First-principles data

## zinc-blende CdS (F-43m, cubic), Te on the Cd site, substitution level 1/16
DD-RSH-CAM results
theoretical largest gap near EF: 1.803 eV
theoretical E_LUMO − E_HOMO: 1.803 eV
lab value: undoped CdS (sphalerite, F-43m): band gap = 2.4 eV

## (110)-oriented FePt4Zn surface (P4/mmm, tetragonal), 3.9 Å thick film
HSE03 results
magnetic moment per atom: 0.75 μ_B/atom

## SrBi2HfO6 (R3, rhombohedral), neutral interstitial O, 30-site supercell, all Δμ = 0 relative to the elemental phases
MACE-MPA-0 (machine-learned potential) results
defect formation energy: 0.44 eV

## RaGaAs (P3m1), (11-20) surface, 13.1 Å film
r²SCAN results
ionization energy: 2.94 eV

## KRhTe2 (R-3m), neutral Te-on-Rh antisite, 28-atom cell, from the pure elements
SCAN results
remark: doubtful: it includes the strain energy of another functional's geometry
defect formation energy: 2.23 eV

## Fe4Ir, film, in (110) orientation,, slab thickness ca. 9 Å, Miller indices {310} referred to the underlying cubic lattice
GAM results
magnetic moment per atom: 2.53 μ_B/atom

## LaRhPd2Al4 (R-3m, rhombohedral), neutral Pd-on-Rh antisite defect, 32-site supercell, all Δμ = 0 relative to the elemental phases
PET-OMat-S (machine-learned potential) results
defect formation energy: 0.42 eV

## LuAuSi (P-6m2, hexagonal), Ga on the Si site, substitution level 1/8
PET-OMAD-S (machine-learned potential) results
substitution energy E_sub: -0.05 eV

## (010)-oriented HfZr2N surface (Immm, orthorhombic), 8.8 Å thick film
r²SCAN+SOC results
surface energy γ: 1.82 J m-2

## In3Ga3WO12 (R3), neutral Ga-on-In antisite, 38-atom cell
HSE06 results
average outward relaxation of the first-neighbor shell around the defect: -0.065 angstrom
maximum host-atom displacement Δr_max: 0.526 angstrom

## GaAl3N3P (Amm2, orthorhombic), neutral Al-on-Ga antisite defect, 64-site supercell, all Δμ = 0 relative to the elemental phases
HSE06 results
remark: doubtful: it includes the strain energy of another functional's geometry
defect formation energy: -1.19 eV

## YSeF (P-6m2, hexagonal)
SCAN results
theoretical largest gap near EF: 1.877 eV
theoretical E_LUMO − E_HOMO: 1.877 eV

## BaMo3Se3 (P63/m, hexagonal)
optPBE-vdW results
average DOS within approximately ±0.4 eV of the Fermi level: 0.559 states/eV per atom

## Sr2Zn2GeSn (P-6m2)
r²SCAN results
average volume per atom: 26.4 Å³/atom

## Cs2Ni3Te4 (Fmmm, orthorhombic)
WC results
theoretical band gap Eg: 0.28 eV

## (100)-oriented ordered CdSe0.5Te0.5 surface (P4/nmm, tetragonal), 8.3 Å thick film
LDA results
remark: doubtful: it includes the strain energy of another functional's geometry
surface energy γ: 0.23 J m-2

## (100)-oriented MoCoNi2Si5 surface (I-4m2, tetragonal), 5.6 Å thick film
HISS results
remark: doubtful: it includes the strain energy of another functional's geometry
surface energy γ: 1.99 J m-2

## (100)-oriented Zr2Rh2Au surface (P4/mbm, tetragonal), 3.7 Å thick film
r²SCAN results
work function Φ: 4.00 eV

## GeP, neutral P-on-Ge antisite defect in a sheet, P-rich limit, 48-atom supercell
PBEsol results
defect formation energy: 0.97 eV

## LiSnS2 (R-3m), (11-20) surface, 9.4 Å film
r²SCAN results
average DOS within approximately ±0.2 eV of the Fermi level: 0.170 states/eV per atom

## Hf2TiPd2Ni2Sb4 (P1, triclinic)
HISS results
average DOS within approximately ±0.4 eV of the Fermi level: 0.219 states/eV per atom

## Li2BaTiO4 (I-42m, tetragonal), neutral Ti vacancy, 32-site supercell, all Δμ = 0 relative to the elemental phases
HSE06 results
remark: doubtful: it includes the strain energy of another functional's geometry
defect formation energy: 15.38 eV

## SrCoNiP2 (I-4m2, tetragonal)
MACE-MPA-0 (machine-learned potential) results
E_form: -0.81 eV atom⁻¹

## La2Pd5Ge2 (P4/mmm, tetragonal), neutral Pd vacancy (14-fold site), 36-site supercell, all Δμ = 0 relative to the elemental phases
PET-OMat-S (machine-learned potential) results
defect formation energy: 1.58 eV

## LiZn2GaSe4 (I-42m)
MACE-MPA-0 (machine-learned potential) results
G_VRH: 22.45 GPa
polycrystalline Young's modulus (Hill): 57.99 GPa
C11: 62.90 GPa
C12: 34.97 GPa
C13: 38.69 GPa
C33: 67.77 GPa

## YCo2AlC (Cmcm, orthorhombic), Rh on the Co site, substitution level 1/12
HSE06 results
substitution energy E_sub: -1.56 eV

## BaLa2Co (R3m), (11-20) surface, 4.1 Å film
PBEsol results
theoretical band gap Eg: 0.00 eV

## K2CdSnS4 (C2, monoclinic)
HSE06 results
minimum interatomic distance: 2.397 angstrom

## Ag3Cu2 (P4mm, tetragonal)
r²SCAN results
average DOS within approximately ±0.2 eV of the Fermi level: 0.288 states/eV per atom

## SrWO4 (C2/c, monoclinic), Rh on the W site, substitution level 1/4
HSE06 results
substitution energy E_sub: 9.29 eV

## (110)-oriented NaSrAs surface (F-43m, cubic), 10.1 Å thick film
PBEsol results
E_vac − E_CBM: 2.68 eV

## (010)-oriented CaLaNiCu surface (Amm2, orthorhombic), 3.9 Å thick film
r²SCAN results
work function Φ: 2.66 eV